Calculated properties

Cs2AuBr in R3m | r²SCAN (remark: without LO-TO splitting) | highest-frequency Γ mode without LO–TO splitting 80 cm-1
ordered Mg0.75Zn0.25O in R-3m, no. 166 | rSCAN | V/N 9.3 Å3/atom